Simulation summary

formula & method & remark & result \\
\hline
vapor-phase ligand metathesis of ScBr3 with AlH(CH3)2 giving ScHBr2 and Al(CH3)2Br & collision-limit rate theory on ωB97M-V//ωB97X-D3(BJ) & not checked against measurements; no saddle was found, and the real rate may be far lower; the pair may be trapped as a complex & log10 of an upper bound on the rate constant in cm³ molecule⁻¹ s⁻¹ (100 °C, high-pressure limit) -14.9; log10 of an upper bound on the rate constant in cm³ molecule⁻¹ s⁻¹ (200 °C, high-pressure limit) -13.5; log10 of an upper bound on the rate constant in cm³ molecule⁻¹ s⁻¹ (300 °C, high-pressure limit) -12.5; log10 of an upper bound on the rate constant in cm³ molecule⁻¹ s⁻¹ (400 °C, high-pressure limit) -11.9 \\
vapor-phase ligand metathesis of AlF3 with Al(CH3)2Cl giving AlClF2 and Al(CH3)2F & collision-limit rate theory on ωB97M-V//ωB97X-D3(BJ) & not checked against measurements; no saddle was found, and the real rate may be far lower; the pair may be trapped as a complex & log10 of an upper bound on the rate constant in cm³ molecule⁻¹ s⁻¹ (100 °C, high-pressure limit) -9.5; log10 of an upper bound on the rate constant in cm³ molecule⁻¹ s⁻¹ (200 °C, high-pressure limit) -9.5; log10 of an upper bound on the rate constant in cm³ molecule⁻¹ s⁻¹ (300 °C, high-pressure limit) -9.5; log10 of an upper bound on the rate constant in cm³ molecule⁻¹ s⁻¹ (400 °C, high-pressure limit) -9.4 \\
insertion TaCl5(g) + SiCl2(g) → Ta(SiCl3)Cl4(g) & collision theory for hard spheres 5 Å across & not checked against measurements; no saddle was found, and the real rate may be far lower; may be far slower at low pressure & log10 of an upper bound on the rate constant in cm³ molecule⁻¹ s⁻¹ (100 °C, high-pressure limit) -9.6; log10 of an upper bound on the rate constant in cm³ molecule⁻¹ s⁻¹ (200 °C, high-pressure limit) -9.5; log10 of an upper bound on the rate constant in cm³ molecule⁻¹ s⁻¹ (300 °C, high-pressure limit) -9.5; log10 of an upper bound on the rate constant in cm³ molecule⁻¹ s⁻¹ (400 °C, high-pressure limit) -9.5 \\
vapor-phase ligand metathesis of RhCl3 with Si2H6 giving RhHCl2 and SiH3SiH2Cl & collision theory for hard spheres 5 Å across & not checked against measurements; no saddle was found, and the real rate may be far lower; one step's saddle wasn't found in DFT; needs a change of spin, so may be far slower & log10 of an upper bound on the rate constant in cm³ molecule⁻¹ s⁻¹ (100 °C, singlet path, high-pressure limit) -9.5; log10 of an upper bound on the rate constant in cm³ molecule⁻¹ s⁻¹ (200 °C, singlet path, high-pressure limit) -9.4; log10 of an upper bound on the rate constant in cm³ molecule⁻¹ s⁻¹ (300 °C, singlet path, high-pressure limit) -9.4; log10 of an upper bound on the rate constant in cm³ molecule⁻¹ s⁻¹ (400 °C, singlet path, high-pressure limit) -9.4 \\
vapor-phase ligand metathesis of Ti(CH3)Cl3 with BH3 giving TiH(CH3)Cl2 and BH2Cl & collision-limit rate theory on CCSD(T)//ωB97X-D3(BJ) & not checked against measurements; no saddle was found, and the real rate may be far lower; the pair may be trapped as a complex & log10 of an upper bound on the rate constant in cm³ molecule⁻¹ s⁻¹ (100 °C, high-pressure limit) -21.5; log10 of an upper bound on the rate constant in cm³ molecule⁻¹ s⁻¹ (200 °C, high-pressure limit) -18.6; log10 of an upper bound on the rate constant in cm³ molecule⁻¹ s⁻¹ (300 °C, high-pressure limit) -16.6; log10 of an upper bound on the rate constant in cm³ molecule⁻¹ s⁻¹ (400 °C, high-pressure limit) -15.3 \\
vapor-phase ligand metathesis of Ga(CH3)3 with Al(CH3)2Cl giving Ga(CH3)2Cl and Al(CH3)3 & collision-limit rate theory on PW6B95-D3(BJ)//ωB97X-D3(BJ) & not checked against measurements; no saddle was found, and the real rate may be far lower & log10 of an upper bound on the rate constant in cm³ molecule⁻¹ s⁻¹ (100 °C, high-pressure limit) -12.5; log10 of an upper bound on the rate constant in cm³ molecule⁻¹ s⁻¹ (200 °C, high-pressure limit) -11.9; log10 of an upper bound on the rate constant in cm³ molecule⁻¹ s⁻¹ (300 °C, high-pressure limit) -11.4; log10 of an upper bound on the rate constant in cm³ molecule⁻¹ s⁻¹ (400 °C, high-pressure limit) -11.1 \\
vapor-phase ligand metathesis of MoOF4 with Al(CH3)2Cl giving MoOClF3 and Al(CH3)2F & collision-limit rate theory on PBE0-D3(BJ)//ωB97X-D3(BJ) & not checked against measurements; no saddle was found, and the real rate may be far lower & log10 of an upper bound on the rate constant in cm³ molecule⁻¹ s⁻¹ (100 °C, high-pressure limit) -9.6; log10 of an upper bound on the rate constant in cm³ molecule⁻¹ s⁻¹ (200 °C, high-pressure limit) -9.5; log10 of an upper bound on the rate constant in cm³ molecule⁻¹ s⁻¹ (300 °C, high-pressure limit) -9.5; log10 of an upper bound on the rate constant in cm³ molecule⁻¹ s⁻¹ (400 °C, high-pressure limit) -9.5 \\
formation of RhH(SiHCl2)Cl(CO) from RhCl(CO) and SiH2Cl2 by gas-phase oxidative addition & collision theory for hard spheres 5 Å across & not checked against measurements; no saddle was found, and the real rate may be far lower; needs a change of spin, so may be far slower; may be far slower at low pressure & log10 of an upper bound on the rate constant in cm³ molecule⁻¹ s⁻¹ (100 °C, singlet path, high-pressure limit) -9.6; log10 of an upper bound on the rate constant in cm³ molecule⁻¹ s⁻¹ (200 °C, singlet path, high-pressure limit) -9.5; log10 of an upper bound on the rate constant in cm³ molecule⁻¹ s⁻¹ (300 °C, singlet path, high-pressure limit) -9.5; log10 of an upper bound on the rate constant in cm³ molecule⁻¹ s⁻¹ (400 °C, singlet path, high-pressure limit) -9.4 \\
vapor-phase ligand metathesis of Al(CH3)2Cl with AlH(CH3)2 giving AlH(CH3)Cl and Al(CH3)3 & collision-limit rate theory on ωB97M-V//ωB97X-D3(BJ) & not checked against measurements; no saddle was found, and the real rate may be far lower; the pair may be trapped as a complex & log10 of an upper bound on the rate constant in cm³ molecule⁻¹ s⁻¹ (100 °C, high-pressure limit) -10.4; log10 of an upper bound on the rate constant in cm³ molecule⁻¹ s⁻¹ (200 °C, high-pressure limit) -10.3; log10 of an upper bound on the rate constant in cm³ molecule⁻¹ s⁻¹ (300 °C, high-pressure limit) -10.1; log10 of an upper bound on the rate constant in cm³ molecule⁻¹ s⁻¹ (400 °C, high-pressure limit) -10.0 \\
vapor-phase ligand metathesis of NbBr5 with AlI3 giving NbBr4I and AlBrI2 & collision-limit rate theory on r2SCAN-D4//ωB97X-D3(BJ) & not checked against measurements; no saddle was found, and the real rate may be far lower & log10 of an upper bound on the rate constant in cm³ molecule⁻¹ s⁻¹ (100 °C, high-pressure limit) -9.9; log10 of an upper bound on the rate constant in cm³ molecule⁻¹ s⁻¹ (200 °C, high-pressure limit) -9.8; log10 of an upper bound on the rate constant in cm³ molecule⁻¹ s⁻¹ (300 °C, high-pressure limit) -9.8; log10 of an upper bound on the rate constant in cm³ molecule⁻¹ s⁻¹ (400 °C, high-pressure limit) -9.7 \\
gas-phase oxidative addition CoCp(CO) + SiH2Cl2 → Co(SiH2Cl)CpCl(CO) & collision-limit rate theory on PW6B95-D3(BJ)//ωB97X-D3(BJ) & the same calculation in ωB97M-V missed its lab check on rates; no saddle was found, and the real rate may be far lower; needs a change of spin, so may be far slower; may be far slower at low pressure & log10 of an upper bound on the rate constant in cm³ molecule⁻¹ s⁻¹ (100 °C, singlet path, high-pressure limit) -12.0; log10 of an upper bound on the rate constant in cm³ molecule⁻¹ s⁻¹ (200 °C, singlet path, high-pressure limit) -12.8; log10 of an upper bound on the rate constant in cm³ molecule⁻¹ s⁻¹ (300 °C, singlet path, high-pressure limit) -13.2; log10 of an upper bound on the rate constant in cm³ molecule⁻¹ s⁻¹ (400 °C, singlet path, high-pressure limit) -13.6 \\
reaction of CoCl2 with HI to form CoClI and HCl in the gas phase & collision-limit rate theory on PBE0-D3(BJ)//ωB97X-D3(BJ) & the same calculation in ωB97M-V missed its lab check on rates; no saddle was found, and the real rate may be far lower & log10 of an upper bound on the rate constant in cm³ molecule⁻¹ s⁻¹ (100 °C, high-pressure limit) -9.6; log10 of an upper bound on the rate constant in cm³ molecule⁻¹ s⁻¹ (200 °C, high-pressure limit) -9.5; log10 of an upper bound on the rate constant in cm³ molecule⁻¹ s⁻¹ (300 °C, high-pressure limit) -9.5; log10 of an upper bound on the rate constant in cm³ molecule⁻¹ s⁻¹ (400 °C, high-pressure limit) -9.4 \\
vapor-phase ligand metathesis of Ti(CH3)Cl3 with Al(CH3)3 giving Ti(CH3)2Cl2 and Al(CH3)2Cl & collision-limit rate theory on r2SCAN-D4//ωB97X-D3(BJ) & not checked against measurements; no saddle was found, and the real rate may be far lower; a second search found a slower path, over a saddle & log10 of an upper bound on the rate constant in cm³ molecule⁻¹ s⁻¹ (100 °C, high-pressure limit) -9.9; log10 of an upper bound on the rate constant in cm³ molecule⁻¹ s⁻¹ (200 °C, high-pressure limit) -9.7; log10 of an upper bound on the rate constant in cm³ molecule⁻¹ s⁻¹ (300 °C, high-pressure limit) -9.6; log10 of an upper bound on the rate constant in cm³ molecule⁻¹ s⁻¹ (400 °C, high-pressure limit) -9.5 \\
vapor-phase ligand metathesis of MoO2Br2 with Al(CH3)2Cl giving MoO2BrCl and Al(CH3)2Br & collision-limit rate theory on ωB97M-V//ωB97X-D3(BJ) & not checked against measurements; no saddle was found, and the real rate may be far lower & log10 of an upper bound on the rate constant in cm³ molecule⁻¹ s⁻¹ (100 °C, high-pressure limit) -10.2; log10 of an upper bound on the rate constant in cm³ molecule⁻¹ s⁻¹ (200 °C, high-pressure limit) -10.0; log10 of an upper bound on the rate constant in cm³ molecule⁻¹ s⁻¹ (300 °C, high-pressure limit) -9.9; log10 of an upper bound on the rate constant in cm³ molecule⁻¹ s⁻¹ (400 °C, high-pressure limit) -9.8 \\
gas-phase silylation reaction ScBr3 + SiH2Cl2 → Sc(SiHCl2)Br2 + HBr & collision-limit rate theory on PW6B95-D3(BJ)//ωB97X-D3(BJ) & not checked against measurements; no saddle was found, and the real rate may be far lower & log10 of an upper bound on the rate constant in cm³ molecule⁻¹ s⁻¹ (100 °C, high-pressure limit) -30.4; log10 of an upper bound on the rate constant in cm³ molecule⁻¹ s⁻¹ (200 °C, high-pressure limit) -26.0; log10 of an upper bound on the rate constant in cm³ molecule⁻¹ s⁻¹ (300 °C, high-pressure limit) -23.1; log10 of an upper bound on the rate constant in cm³ molecule⁻¹ s⁻¹ (400 °C, high-pressure limit) -21.1 \\
gas-phase oxidative addition Ir(EtCp) + SiH2Cl2 → Ir(SiH2Cl)(EtCp)Cl & collision theory for hard spheres 5 Å across & not checked against measurements; no saddle was found, and the real rate may be far lower; needs a change of spin, so may be far slower; may be far slower at low pressure & log10 of an upper bound on the rate constant in cm³ molecule⁻¹ s⁻¹ (100 °C, singlet path, high-pressure limit) -9.6; log10 of an upper bound on the rate constant in cm³ molecule⁻¹ s⁻¹ (200 °C, singlet path, high-pressure limit) -9.5; log10 of an upper bound on the rate constant in cm³ molecule⁻¹ s⁻¹ (300 °C, singlet path, high-pressure limit) -9.5; log10 of an upper bound on the rate constant in cm³ molecule⁻¹ s⁻¹ (400 °C, singlet path, high-pressure limit) -9.5 \\